Calculated properties

compound; space group; system; functional; remark; result
MgTiAu4; Cmmm, orthorhombic; -; r²SCAN; -; density of states within about 0.2 eV of the Fermi energy 0.350 states/eV per atom
Al2B3N4As; Imm2; -; PET-OMAD-S (machine-learned potential); -; enthalpy of formation -0.72 eV atom⁻¹
CsTlO2; R-3m, rhombohedral; -; LDA; -; "elastic stiffness c33 149.8 GPa; elastic stiffness c44 27.10 GPa; polycrystalline Poisson's ratio ν (Hill average) 0.347; polycrystalline P-wave velocity 3.847 km/s; polycrystalline transverse sound velocity 1.863 km/s; Debye temperature from elastic constants 241.1 K"
HfTa2WO10; P4mm, tetragonal; +1.8% [110]/[001] shear strain; GGA-PBEsol; -; min. optical phonon freq. at Γ (imag. as negative) 29.69 cm^-1
Zn3Si; Pmm2, orthorhombic; -; LDA; -; "density of states within about 0.2 eV of the Fermi energy 0.298 states/eV per atom; mean magnitude of the group velocity on the Fermi surface 11.92 10⁵ m/s"
TiIn4N5; I-4m2, tetragonal; -; GGA-PBEsol; -; "elastic stiffness c33 190.8 GPa; elastic stiffness c44 62.15 GPa; polycrystalline Poisson's ratio ν (Hill average) 0.343; polycrystalline P-wave velocity 5.701 km/s; polycrystalline transverse sound velocity 2.785 km/s; Debye temperature from elastic constants 379.5 K"
InCu3; P-6m2, hexagonal; -; GGA-PBEsol; -; "mean magnitude of the group velocity on the Fermi surface 8.501 10⁵ m/s; isotropically averaged Drude plasma energy 7.101 eV; basal-plane Drude plasma energy ħω_p 6.651 eV; intraband plasma frequency ω_p (E ∥ c) 7.927 eV; (ρλ)_avg over directions 10.08 10⁻¹⁶ Ω m²; basal-plane ρλ 10.86 10⁻¹⁶ Ω m²"
CdMn2ZrO6; R3, rhombohedral; -; GGA-PBEsol; -; magnetic moment per atom 0.80 μ_B/atom
BaSr2Zn3O6; C2, monoclinic; pressurized to 1.5 GPa; BEEF-vdW; -; atomic volume 16.3 Å³/atom
YAuZnAl2; I4mm, tetragonal; -; LDA; -; density of states within about 0.2 eV of the Fermi energy 0.393 states/eV per atom
Sc2AlIn3Se6; Cm; -; GGA-PBEsol; -; enthalpy of formation -0.97 eV atom⁻¹
Hf3Fe2CoPt6; C2/m; -; r²SCAN; -; atomic volume 15.3 Å³/atom
C54 RuAl2; -; biaxial ε_∥ = -1%, (100) plane; MACE-MPA-0 (machine-learned potential); without LO-TO splitting; highest Γ-point phonon frequency 391 cm^-1
NbAu; P4/mmm, tetragonal; -; HSE; -; calculated electronic band gap 0.00 eV
LiCa2AgF6; R3, rhombohedral; -; PBEsol+D3(BJ); -; enthalpy of formation -3.22 eV atom⁻¹
Sc2Ru3Ni; R-3m, rhombohedral; -; PET-OMat-S (machine-learned potential); -; atomic volume 15.7 Å³/atom
TaCo2In; Fm-3m, cubic; lattice fixed to that of TaRu2In; LDA; -; magnetic moment per atom 0.47 μ_B/atom
SrCaTe6; P-4, tetragonal; -; GGA-PBEsol; -; enthalpy of formation -0.76 eV atom⁻¹
CoCu; Pm-3m, cubic; -; HSE; -; enthalpy of formation 0.18 eV atom⁻¹
In3Al3AsN4Sb; Cm, monoclinic; -; r²SCAN; -; calculated electronic band gap 0.00 eV
Ni5Al; Cmmm, orthorhombic; [001] axis strained uniaxially by -1.5%; GGA-PBEsol; -; magnetic moment per atom 0.21 μ_B/atom
Se5S3; P1, triclinic; -; HSE06+D3; -; average Se nearest-neighbor distance 2.178 angstrom
Na3TaS2Se2; Fmm2, orthorhombic; -; r2SCAN+rVV10; -; harmonic mean of the directional hole effective masses 0.734 m_0
Ca3SeSiC2; Cmmm; -; r²SCAN; -; electron effective mass m* 0.30 m_0